Computed values

formula  space group  case  theory  surface formation energy [J/m^2]
Zn(N3)2 (zinc azide)  C2, No. 5  (20-1) slab, outermost layer a half-occupied layer of N, subsurface N  r2SCAN meta-GGA  0.32
LiLa2OsO6 (001) surface  P2_1/c, No. 14  outermost layer a half-occupied layer of La2O2, subsurface 2 O, LiOs, 2 O, La2O2 and 2 O  r2SCAN meta-GGA  1.53
AgBiS2 (silver bismuth sulfide)  R-3m, No. 166  (0001) slab, outermost layer a half-occupied layer of Ag, subsurface S  r2SCAN meta-GGA  0.46
MnNi6Ge (100) surface  P4/mmm, No. 123  outermost layer a half-occupied layer of NiGe, subsurface 2 Ni  r2SCAN meta-GGA  2.09
MgCr2O4 (magnesium chromite)  Cmcm, No. 63  (131) slab, outermost layer a half-occupied layer of O, subsurface a half-occupied layer of MgO, a half-occupied layer of Cr2O, a half-occupied layer of MgO, a half-occupied layer of O and O  r2SCAN+U  1.68
SrLaPd4In2 (0001) surface  P-6m2, No. 187  outermost layer a half-occupied layer of Sr, subsurface Pd  r2SCAN meta-GGA  0.87
BaMnS2 (100) surface  Cmcm, No. 63  outermost layer BaMnS2, subsurface BaMnS2  r2SCAN+rVV10  0.92
Np2Co2In (100) surface  P4/mbm, No. 127  outermost layer Np, subsurface Co  r2SCAN meta-GGA  1.31